Formula & Symmetry & Theory & ΔE$_{f}$ [eV/atom] \\
\hline
Cd$_{4}$HgS$_{6}$Zn & P3m1 & MACE-MPA-0 (machine-learned potential) & -0.57 \\